With PBEsol, we obtain for Hf at the Si position in beta-Si3N4 (in the q = -2 charge state) (remark: its small supercell probably lowers the symmetry) a radial distance R of the 2 nearest N atoms from Hf of 2.00 Å, a Hf–N stretching force constant for the 2 nearest N neighbors of 16.6 eV/Å², a 3rd shortest Hf–N interatomic distance of 2.03 Å, a Hf–N bond-stretching force constant k (3rd closest N atom) of 16.3 eV/Å², a d(Hf–N) for the 4th nearest N atom of 2.09 Å and a Hf–N stretching force constant for the 4th nearest N atom of 10.7 eV/Å².